Simulation summary

Within r2SCAN meta-GGA, interstitial H in amorphous In-W oxide (In:W = 14:1) (156-atom sample no. 2, Fermi level at the conduction band minimum, against ½H2) (remark: a learned potential made the glass; the activation energy is too high, to judge by measurements on In-Ga-Zn oxides) is found to have a lowest formation energy plus long-range migration barrier (charge +1) of -0.21 eV.

Within DD-PBE0, interstitial H in amorphous In-Sn-Zn oxide (In:Sn:Zn = 1:1:1) (150-atom sample no. 2, Fermi level at the conduction band minimum, against ½H2) (remark: a learned potential made the glass; the activation energy is too high, to judge by measurements on In-Ga-Zn oxides) is found to have a lowest formation energy plus long-range migration barrier (charge +1) of 0.20 eV.

H at an interstitial site in amorphous Sn-Zn oxide (Sn:Zn = 1:2 at. ratio) (EF at CBM, ½H₂ as reference state, 154-atom structure no. 4) was studied in HSE06 hybrid DFT (remark: a learned potential made the glass; the activation energy is too high, to judge by measurements on In-Ga-Zn oxides), where its lowest formation energy plus long-range migration barrier (charge +1) equals -0.04 eV.